Simulation summary

Task: estimate the r2SCAN+rVV10 result for the reaction AlCl3(g) → AlCl2* + Cl* (dissociative adsorption) at two bonded surface atoms (bare Si and bare Si) on otherwise H-passivated Si(110) surface (1.25 nm² cell) (remark: this method missed its lab check on barriers; a higher saddle may lie on the way; the saddle covers only a later part of the step).
Answer: energy barrier measured from the start of the path 0.05 eV, ETS relative to separated reactants -2.09 eV and reverse reaction barrier 0.02 eV